Calculated properties

Task: estimate the LAK + Landauer transport result for F impurity at the hcp Ru (20-21)[1-210] symmetric tilt GB (substitutional at Ru site, 1.39 solute atoms/nm²) (remark: the same calculation in r2SCAN missed its lab check on pure metals' clean boundaries; may not be converged).
Answer: excess specific resistance relative to the clean boundary 0.073 fΩ m², area-specific resistance 0.539 fΩ m², average electron reflection coefficient 44.8 % and conductance per area from the Landauer formula 0.8311 ×10¹⁵ S/m²

Q: What does LAK + Landauer transport give for Si at the bcc W Σ19(116)[1-10] STGB (substitutional at W site, 3.23 solute atoms/nm²) (remark: the same calculation in r2SCAN missed its lab check on pure metals' clean boundaries; the functionals differ widely on the added resistance; may not be converged)?
A: The excess specific resistance relative to the clean boundary is -0.040 fΩ m², the area-specific resistance is 1.53 fΩ m², the average electron reflection coefficient is 54.1 % and the conductance per area from the Landauer formula is 0.3543 ×10¹⁵ S/m².

Task: estimate the r2SCAN + Landauer transport result for the Ag-decorated Σ3(111)/[1-10] coherent twin GB in fcc-Rh (substitutional at Rh site, 3.2 solute atoms/nm²) (remark: this method missed its lab check on pure metals' clean boundaries; may not be converged).
Answer: excess specific resistance relative to the clean boundary 0.123 fΩ m², area-specific resistance 0.197 fΩ m², average electron reflection coefficient 30.4 % and conductance per area from the Landauer formula 1.540 ×10¹⁵ S/m²

Task: estimate the PBEsol with spin–orbit coupling + Landauer transport result for asymmetric high-angle Σ27 GB in fcc Ir (35.4°) with (1 -4 1) and (-11 -4 5) terminating planes and interstitial C (MLIP stability rank 3/148 (rank 1 most stable), solute coverage 1.06 atoms/nm²) (remark: the same calculation in r2SCAN missed its lab check on pure metals' clean boundaries; the solute changed the boundary's structure).
Answer: excess specific resistance relative to the clean boundary 0.044 fΩ m², area-specific resistance 0.692 fΩ m², mean reflection coefficient for electrons arriving from the (1 -4 1) grain 57.4 %, mean reflection coefficient for electrons arriving from the (-11 -4 5) grain 57.1 % and conductance per area from the Landauer formula 0.8264 ×10¹⁵ S/m²

Task: estimate the r2SCAN + Landauer transport result for Co substituting for Si at the (101) twin boundary in C54 TiSi2 (2.49 solute atoms per nm², with a the shortest axis and c the longest) (remark: this method missed its lab check on pure metals' clean boundaries; the functionals differ widely on the added resistance; what a magnetic solute adds depends strongly on the functional; the functionals differ on the solute's moment; may not be converged).
Answer: excess specific resistance relative to the clean boundary 0.321 fΩ m², area-specific resistance 1.30 fΩ m², average electron reflection coefficient 45.6 % and conductance per area from the Landauer formula 0.3500 ×10¹⁵ S/m²